First-principles data

formula; space group; case; functional; remark; result
Cu₂InGaS₄; #82; +1.5% uniaxial strain along [110]; GGA-PBEsol; -; "strain energy 1.170 meV atom⁻¹; uniaxial stress σ (positive in tension) 1.286 GPa"
SnSi₅; #44; -4.5% uniaxial strain along [001], other dimensions held; DFT-LDA; -; "strain energy 19.42 meV atom⁻¹; uniaxial stress σ (positive in tension) -6.341 GPa"
B3 ZnO; -; +1.12% shear strain between [001] and [110]; PET-OMat-S (machine-learned potential); -; "strain energy 0.329 meV atom⁻¹; shear stress τ 0.738 GPa"
Sr₂TaNbO₇; #8; -1.5% biaxial strain in the (001) plane; r²SCAN; -; "strain energy 2.208 meV atom⁻¹; direction-averaged in-plane stress σip (positive for tension) -1.362 GPa"
ordered GeSe₀.₅Te₀.₅; #160; +3% uniaxial strain along [1-100], other dimensions held; r2SCAN+rVV10; -; "strain energy 5.444 meV atom⁻¹; uniaxial stress σ (positive in tension) 2.095 GPa"
AgMg₂GaO₄; #121; +3.38% shear strain between [001] and [100]; DFT-LDA; -; "strain energy 2.280 meV atom⁻¹; shear stress τ 1.759 GPa"
CdZn3Se3Te; Cm; -1.5% uniaxial strain along [001]; MACE-MPA-0 (machine-learned potential); -; "strain energy 0.919 meV atom⁻¹; uniaxial stress σ (positive in tension) -0.717 GPa"
Pb₆CdSTe₆; #160; +0.75% biaxial strain in the (0001) plane; GGA-PBEsol; -; "strain energy 0.693 meV atom⁻¹; direction-averaged in-plane stress σip (positive for tension) 0.471 GPa"
BN; Fmm2; +2% biaxial strain in the (010) plane; rev-vdW-DF2; doubtful: two programs disagree under rev-vdW-DF2; strain energy 22.53 meV atom⁻¹
GaAl3As2Sb2; P3m1; +3.38% shear strain between [0001] and [11-20]; PBEsol+D3(BJ); -; "strain energy 2.293 meV atom⁻¹; shear stress τ 0.854 GPa"
B2NP; I-42d; +2% uniaxial strain along [100], other dimensions held; vdW-DF-cx; -; "strain energy 5.136 meV atom⁻¹; uniaxial stress σ (positive in tension) 9.385 GPa"
BeCN₂; #119; +4.5% biaxial strain in the (001) plane; PET-OMat-S (machine-learned potential); -; "strain energy 19.59 meV atom⁻¹; direction-averaged in-plane stress σip (positive for tension) 6.679 GPa"
Au2AgIn2Sn; P-4m2; -1.5% biaxial strain in the (001) plane; r²SCAN; doubtful; strain energy 1.132 meV atom⁻¹
Mg₃Hf₂TiIr₃Ga₃; #44; +2.4% biaxial strain in the (001) plane; vdW-DF2; -; "strain energy 1.701 meV atom⁻¹; direction-averaged in-plane stress σip (positive for tension) 0.814 GPa"
CaTlSbBr₂Cl₄; #5; +1.5% uniaxial strain along [001]; r²SCAN; -; "strain energy 0.213 meV atom⁻¹; uniaxial stress σ (positive in tension) 0.131 GPa"
TaIrSi; #216; -2.25% biaxial strain in the (001) plane; PET-MAD-S 1.6 (machine-learned potential); -; "strain energy 16.27 meV atom⁻¹; direction-averaged in-plane stress σip (positive for tension) -6.616 GPa"
ordered Rb₀.₅Li₀.₅Cl; #129; +1.6% uniaxial strain along [001]; PET-OMat-S (machine-learned potential); -; "strain energy 0.698 meV atom⁻¹; uniaxial stress σ (positive in tension) 0.491 GPa"
In4P3Sb; Amm2; +1.5% biaxial strain in the (100) plane, other dimensions held; DFT-LDA; -; "strain energy 5.490 meV atom⁻¹; direction-averaged in-plane stress σip (positive for tension) 2.094 GPa"
Ca₃Sn₂PbTe₆; #12; -0.5% biaxial strain in the (001) plane; r²SCAN; -; "strain energy 0.439 meV atom⁻¹; direction-averaged in-plane stress σip (positive for tension) -0.437 GPa"
InGa₃NP₂As; #25; +1.5% biaxial strain in the (001) plane; DFT-LDA; -; "strain energy 3.563 meV atom⁻¹; direction-averaged in-plane stress σip (positive for tension) 1.956 GPa"
B2 CoGa; Pm-3m; +2% uniaxial strain along [001], other dimensions held; SG4; -; "strain energy 2.978 meV atom⁻¹; uniaxial stress σ (positive in tension) 4.394 GPa"
ordered Sr₀.₇₅Ca₀.₂₅O; #221; +1% uniaxial strain along [001], other dimensions held; mBEEF; -; "strain energy 0.874 meV atom⁻¹; uniaxial stress σ (positive in tension) 1.711 GPa"
SrMgAl₄; #191; -1% uniaxial strain along [11-20]; r²SCAN; doubtful: the k-mesh, or the interpolation on it, may be too coarse; "strain energy -0.239 meV atom⁻¹; uniaxial stress σ (positive in tension) 0.346 GPa"
MoGeO2; R-3m; -3% uniaxial strain along [11-20]; HSE12s; doubtful; strain energy 6.233 meV atom⁻¹